formula	space group	case	theory	remark	isotropic hyperfine coupling A_iso of the ⁷³Ge nucleus [MHz]	b(⁷³Ge) (hyperfine tensor with A∥ = a + 2b) [MHz]
zinc-blende Si0.5Ge0.5	-	Pt atom occupying a Si lattice site, an ordered alloy, charge +1, spin 1/2, about C3v symmetry, nucleus: Ge with 3 Si at 2.39 to 2.42 Å and 1 Pt at 2.43 Å, 2.43 Å from the atom with the most spin, mean of 3 alike	DD-PBE0 on HSE06 geometries	sensitive to the k-mesh; rough, as it's sensitive to the k-mesh; the isotropic part lacks core polarization	-2.41	-1.62
diamond-cubic Ge	-	H at an interstitial site, at the measured lattice, charge 0, spin 1/2, about D3d symmetry, nucleus: Ge with 4 Ge at 2.43 to 2.45 Å, 3.71 Å from the atom with the most spin, mean of 6 alike	DD-PBE0 on HSE06 geometries	this charge is never the stable one; probably depends on the cell's size; the isotropic part lacks core polarization	-11.1	0.12
rutile GeO2	P4_2/mnm	O vacancy defect adjacent to a N atom occupying an O lattice site, charge 0, spin 1/2, about C2v symmetry, nucleus: Ge with 6 O at 1.87 to 1.92 Å, 5.33 Å from the atom with the most spin, mean of 4 alike	PBEsol on HSE06 geometries	this charge is never the stable one; the isotropic part lacks core polarization	-16.4	-0.08